| Crystal | Case | Theory | Remark | pre-reaction complex (PRC) formation energy from the free gas molecule and the empty glass host [eV] |
|---|---|---|---|---|
| vitreous GeSe | reaction Ge-Se + H2O → Ge-OH + H-Se of one molecule with one Ge-Se bond, one Ge–Se–Ge linkage of 94° picked for low TS energy, reacting bond 2.43 Å, with 2 Se and 2 Ge on the attacked Ge and 2 Ge on the leaving Se | r2SCAN+rVV10 | not checked against measurements; a learned potential made the glass | -0.25 |
| vitreous Al2SiO5 | reaction Al-O + HCl → Al-Cl + H-O of one molecule with one Al-O bond, at one representative 1.75 Å Al–O bond, attacked Al coordinated by 4 O, leaving O by 1 Si and 2 Al at 116° and 150° to that bond | r2SCAN+rVV10 | not checked against measurements; a learned potential made the glass; the search is unsure in glasses with a metal | 3.57 |
| 7 at.% F-doped silica glass (SiOF) modeled as Si36F8O68 | reaction Si-O + H2S → Si-SH + H-O of one molecule with one Si-O bond, one scissile bond of 1.63 Å selected for a low-lying transition state, with 4 O around the target Si and 2 Si around the leaving O, whose other bond is at 132° to it | r2SCAN+rVV10 | not checked against measurements; the glass is a bond-switching model | -0.49 |
| normal-density SiO2 continuous random network generated by bond switching | reaction Si-O + HBr → Si-Br + H-O of one molecule with one Si-O bond, one bond chosen as representative, 1.61 Å long, coordination 4 O at the attacked Si and 2 Si at the leaving O, angle at that O 146° | r2SCAN+rVV10 | not checked against measurements; the glass is a bond-switching model | 1.09 |
| vitreous InGaZnO4 | reaction Zn-O + NH3 → Zn-NH2 + H-O of one molecule with one Zn-O bond, at one 1.97 Å bond picked for a low transition state, with the attacked Zn bonded to 5 O, and the leaving O to 2 Zn, 1 Ga and 1 In at angles of 91°, 104° and 148° to the bond | r2SCAN on r2SCAN+rVV10 geometries | not checked against measurements; a learned potential made the glass; other bonds change too; the search is unsure in glasses with a metal; includes a lasting rearrangement of the glass | -0.37 |
| vitreous GeO2 | reaction Ge-O + HBr → Ge-Br + H-O of one molecule with one Ge-O bond, one scissile bond of 1.74 Å selected for a low-lying transition state, with 4 O around the target Ge and 2 Ge around the leaving O, whose other bond is at 131° to it | rev-vdW-DF2 on r2SCAN+rVV10 geometries | not checked against measurements; a learned potential made the glass | -0.18 |
| vitreous Si2N2O | reaction Si-O + CH3OH → Si-OCH3 + H-O of one molecule with one Si-O bond, site selected for a low-energy activated complex, Si–O distance 1.63 Å, first shell of 3 O and 1 N for the attacked Si and 2 Si for the leaving O, Si–O–Si = 122° | r2SCAN+rVV10 | not checked against measurements; a learned potential made the glass | -0.70 |
| vitreous Nb2O5 | reaction Nb-O + NH3 → Nb-NH2 + H-O of one molecule with one Nb-O bond, one scissile bond of 1.84 Å selected for a low-lying transition state, with 5 O around the target Nb and 2 Nb around the leaving O, whose other bond is at 132° to it | r2SCAN on r2SCAN+rVV10 geometries | not checked against measurements; a learned potential made the glass; other bonds change too; the search is unsure in glasses with a metal | -1.13 |
| vitreous ZnSnO3 | reaction Sn-O + H2 → Sn-H + H-O of one molecule with one Sn-O bond, one site picked for a low TS, d(Sn–O) = 1.96 Å, CN(attacked Sn) = 5 O, CN(leaving O) = 2 Zn + 1 Sn, angles to the bond at O = 104°, 124° | r2SCAN on r2SCAN+rVV10 geometries | not checked against measurements; a learned potential made the glass; the search is unsure in glasses with a metal; the energy may include a settling of the glass | 0.80 |